Calculations on C$_{22}$H$_{12}$S$_{4}$ [P$\bar{1}$, triclinic] (pressure: 2 GPa) with DFT-LDA yield a theoretical band gap of 1.4 eV.

Calculations on Ca$_{3}$Al$_{2}$O$_{6}$ [I4/mmm, tetragonal] with MACE-MPA-0+D3(BJ) (machine-learned potential) yield a lowest optical phonon at the zone centre (negative if imaginary) of 128.1 cm⁻¹.

With r²SCAN, we obtain for AgZnGaS$_{3}$ [Cm, monoclinic] ((001) plane strained biaxially by +2%, remaining dimensions unchanged) a theoretical smallest direct gap of 1.156 eV.

Calculations on InGaZnO$_{4}$ [R3m, rhombohedral] ((11$\bar{2}$0)-plane biaxial strain: -1.5%) with r2SCAN+D4 (remark: doubtful) yield a hole mass (harmonic mean over directions) of 1.262 m_e.